Computed values

compound, symmetry, case, observed, theory, remark, result
MnPSi, "Aea2, no. 41", -, -, r²SCAN, -, "electronic permittivity 21.71; lowest optical vibration at Γ 188 cm⁻¹; highest vibration at Γ, with the longitudinal shift 531 cm⁻¹"
cubic perovskite AgF₃Mg, -, -, -, r²SCAN, -, energy of formation -2.76 eV per atom
SeSiZr, "P4/nmm, no. 129", "wavelength: 633, thickness: 10", -, GGA-PBEsol, -, chroma C* 1; share of sunlight that a flat surface absorbs 51 %; share of daylight that a film 10 nm thick passes 26 %; width of the hyperbolic range of photon energy 0.00 eV
Cl₆LiMg₂Na, "R3, no. 146", -, -, "r²SCAN, at 0 K, by one route", -, spontaneous polarisation 20.7 μC/cm²
Cs₂O₄U, "I4/mmm, no. 139", -, -, HSE, -, computed band gap 3.65 eV
Ag₂BiI₅, "I4/m, no. 87", -, -, r²SCAN+rVV10, -, density-of-states mass of the electrons 2.50 mₑ; electron mass in the lightest direction 0.07 mₑ; electron mass in the heaviest direction 24.67 mₑ; electrons' distance to the next band at their edge 1.99 eV; density-of-states mass of the holes 1.08 mₑ; hole mass in the lightest direction 1.03 mₑ
Be₄C₃V, "P6₃/mmc, no. 194", -, -, r²SCAN, the magnetic order is undecided, net moment 0.10 μB per atom
GaHfS₅Sc, "P-3m1, no. 164", -, -, r²SCAN+rVV10, -, density 4.30 g/cm³; cohesive energy 5.26 eV/atom
Au₃GeSr, "I4mm, no. 107", -, -, r²SCAN with spin-orbit coupling, -, mean spin splitting at the Fermi level in r2SCAN 182 meV
K₃SSbSe₃, "R3c, no. 161", -, -, r²SCAN+rVV10, -, density 3.43 g/cm³; energy above competing phases 1 meV/atom; cohesive energy 3.13 eV/atom
Co₃Ge₄Rh, "R3, no. 146", -, -, "r²SCAN, from the Fermi surface", -, mean plasma frequency 1.07 eV
Zn5Sb2Br4, C2, -, -, HSE, -, computed band gap 1.99 eV
Al₃AsSe₃, "Cm, no. 8", -, -, r²SCAN+rVV10, -, density 3.86 g/cm³; energy above competing phases 13 meV/atom; cohesive energy 4.07 eV/atom
CaMg₂Sb₂, "P-3m1, no. 164", -, -, r²SCAN, -, density-of-states mass of the electrons 1.09 mₑ; electron mass in the lightest direction 0.24 mₑ; electron mass in the heaviest direction 1.25 mₑ; electrons' distance to the next band at their edge 1.70 eV; density-of-states mass of the holes 0.41 mₑ; hole mass in the lightest direction 0.15 mₑ
B₃Be₃LuZr₂, "P-6m2, no. 187", -, -, r²SCAN, -, volume 12.2 Å³ per atom
Br₃Sc, "P6₃/mmc, no. 194", -, Br3Sc (R-3): formation enthalpy = -751 kJ/mol (298 K), HSE06+D3, -, energy of formation -1.79 eV per atom
CdK₂P₂Rb₂, "R-3m, no. 166", -, -, "r²SCAN+rVV10, harmonic", -, root-mean-square displacement of K along one axis at 298 K by r2SCAN with dispersion forces 0.176 Å
Li₄C₂H₃, "P-6m2, no. 187", -, -, r²SCAN, -, density 1.44 g/cm³; energy above competing phases 110 meV/atom; cohesive energy 3.39 eV/atom; states at Fermi level 0.03 per eV per atom
C₃K₂LiN₃S₃, "Pna2₁, no. 33", -, -, r²SCAN, -, energy of formation -0.52 eV per atom
BiCs₂K, "F-43m, no. 216", -, -, r²SCAN, -, computed band gap 0.87 eV
BaNNa₃Sr, "R3m, no. 160", -, -, r²SCAN, -, resistivity at 300 K of a square wire 8 nm wide in r2SCAN 19.7 μΩ cm
NiPS, "P2₁3, no. 198", -, -, r²SCAN, -, "lowest plasma frequency of any direction 2.90 eV; highest plasma frequency of any direction 2.90 eV; root-mean-square Fermi velocity 2.96 10⁵ m/s; resistivity times mean free path 19.4 10⁻¹⁶ Ω m²; resistivity times mean free path, along the best axis 19.4 10⁻¹⁶ Ω m²; resistivity times mean free path, along the worst axis 19.4 10⁻¹⁶ Ω m²"
Br₆Hg₃Te₂Zr, "R-3m, no. 166", -, -, r²SCAN+rVV10, -, computed Kane energy of the transition across the least direct gap 0.05 eV
AsMg₆N₂Sb, "P4/mmm, no. 123", -, -, HSE, -, computed band gap 1.75 eV
FO₂RbSe, "Cc, no. 9", -, -, HSE, -, computed least direct gap 4.05 eV
Al₂GeNa, "Cmcm, no. 63", -, -, r²SCAN, -, density 3.15 g/cm³; energy above competing phases 88 meV/atom; cohesive energy 3.14 eV/atom; states at Fermi level 0.22 per eV per atom
La₃OZr, "Pm-3m, no. 221", treated as non-magnetic, -, r²SCAN, -, energy of formation -1.14 eV per atom
BaMn₂P₂, "I4/mmm, no. 139", -, -, HSE, -, computed least direct gap 1.22 eV
MgNaO₄V, "Cmcm, no. 63", -, -, r²SCAN, -, volume 11.9 Å³ per atom
Cl₁₂HgInY₃, "Cm, no. 8", -, -, "an independent-particle absorption spectrum (r²SCAN+rVV10, shifted to HSE06's gap)", -, birefringence at 589 nm 0.151; refractive index at 589 nm 1.88; computed height of the onset of absorption above the band gap 1.98 eV
Lu2Y3Si3, P63/mcm, -, -, r²SCAN, -, density 6.15 g/cm³; energy above competing phases -5 meV/atom; cohesive energy 5.16 eV/atom; states at Fermi level 0.50 per eV per atom
AsMgNi, "Pnma, no. 62", -, -, r²SCAN, -, width of the hyperbolic range of photon energy 0.00 eV; chroma C* 10; lightness L* 63; redness a* 7; yellowness b* -6; least plasma energy over polarisations 3.27 eV